{"compound": "GaAl3P2As2", "space_group": "R3m", "system": "neutral P vacancy (next to 3 Al and 1 Ga), 32-atom cell, from the pure elements", "method": "DFT-r2SCAN", "formation energy [eV]": 4.42}
{"compound": "Ac1 O3 Sc1", "space_group": "Imma", "system": "neutral vacant O site (VO) (4-fold site), 30-atom cell, from the pure elements", "method": "DFT-PBEsol", "formation energy [eV]": 6.47}
{"compound": "ordered Sc0.5In0.5N", "space_group": "Pmmm", "system": "neutral vacant In site (VIn) (site 1 of 2), 24-atom cell, from the pure elements", "method": "DFT-PBEsol", "remark": "doubtful", "formation energy [eV]": 4.66}
{"compound": "H4MnPO5F", "space_group": "P-1", "system": "neutral H vacancy (site 2 of 4), 24-atom cell, from the pure elements", "method": "DFT-r2SCAN", "remark": "doubtful: it includes the strain energy of another functional's geometry", "formation energy [eV]": 1.21}